Calculated properties

(101)-oriented Pt2 Si1 surface (I4/mmm, #139), outer planes as cut: Si/Pt/Pt/Si at depths of 0.0/0.8/2.5/3.3 Å, axes: 4.0 × 4.0 × 6.0 Å
functional: rev-vdW-DF2
remark: not checked against measurements
work function: 4.89 eV
experiment: Pt2 Si1 (I4/mmm): work function 5.6 eV

(110)-oriented Sc1 Si1 surface (Cmcm, #63), outer planes as cut: Sc/Sc/Si/Si at depths of 0.0/1.0/2.1/2.7 Å, axes: 4.0 × 9.9 × 3.7 Å
functional: rev-vdW-DF2
remark: not checked against measurements
work function: 3.61 eV

(100)-oriented Rh2 Si1 surface (Pnma, #62), outer planes as cut: Si/Si/Rh/Rh at depths of 0.0/0.3/0.7/1.4 Å, axes: 5.5 × 3.9 × 7.4 Å
functional: r²SCAN+rVV10//rev-vdW-DF2
remark: not checked against measurements
work function: 4.82 eV

(101)-oriented Mo5 Si3 surface (I4/mcm, #140), outer planes as cut: Mo/Si/Mo/MoSi at depths of 0.0/0.4/0.6/0.8 Å, axes: 9.7 × 9.7 × 4.9 Å
functional: optB88-vdW//rev-vdW-DF2
remark: not checked against measurements
work function: 4.68 eV

WSi2 (I4/mmm), (102) surface, outer planes as cut: W/Si/Si/W at depths of 0.0/0.4/0.8/1.2 Å, axes: 3.2 × 3.2 × 7.9 Å
functional: r²SCAN+rVV10//rev-vdW-DF2
remark: not checked against measurements
work function: 4.20 eV
experiment: WSi2 (I4/mmm): work function 4.7 eV (300 K)

(211)-oriented Al2 Cu1 surface (I4/mcm, #140), outer planes as cut: Al/Al/Al/Al at depths of 0.0/0.3/0.4/0.7 Å, axes: 6.0 × 6.0 × 4.9 Å
functional: optB88-vdW//rev-vdW-DF2
remark: not checked against measurements
work function: 4.31 eV

Al1 Ru1 (Pm-3m, #221), (5 -1 1) surface plane, unreconstructed, vicinal to Al-ended (100), second lowest-energy edge termination in PBEsol at midway chemical potentials, whose least coordinated atom is Al with 4 neighbours, with 1 more Al atom per period than the crystal and its terraces would have
functional: RPBE on rescaled PBEsol geometries
remark: not checked against measurements
work function: 3.66 eV

(201)-oriented Ni1 Si1 surface (Pnma, #62), outer planes as cut: Si/Ni/Ni/Si at depths of 0.0/0.1/0.9/1.0 Å, axes: 5.2 × 3.4 × 5.6 Å
functional: RPBE//rev-vdW-DF2
remark: not checked against measurements
work function: 4.80 eV
experiment: Ni1 Si1 (Pnma): work function 4.82 eV

(113)-oriented Si2 Ti1 surface (Fddd, #70), outer planes as cut: Si/Ti/Ti/Si at depths of 0.0/0.2/0.8/1.0 Å, axes: 4.8 × 8.3 × 8.5 Å
functional: RPBE//rev-vdW-DF2
remark: not checked against measurements; the surface reconstructs far from this termination
work function: 3.97 eV
experiment: Si2 Ti1 (Fddd): work function 3.95 eV

(103)-oriented Al3 Ta1 surface (I4/mmm, #139), outer planes as cut: Al/Ta/Al/Al at depths of 0.0/0.6/1.1/1.7 Å, axes: 3.8 × 3.8 × 8.6 Å
functional: optB88-vdW//rev-vdW-DF2
remark: not checked against measurements
work function: 4.56 eV
experiment: Al3 Ta1 (phase not stated): work function 3 eV (1500 K, approximate)

(111)-oriented Al3 Sc1 surface, L12 structure, unreconstructed
functional: LDA on rescaled PBEsol geometries
remark: not checked against measurements
work function: 4.51 eV

HfSi (Pnma), (210) surface, outer planes as cut: Hf2/Si2/Si2/Hf2 at depths of 0.0/0.2/1.9/2.0 Å, axes: 6.9 × 3.8 × 5.2 Å
functional: r²SCAN+rVV10//rev-vdW-DF2
remark: not checked against measurements
work function: 3.73 eV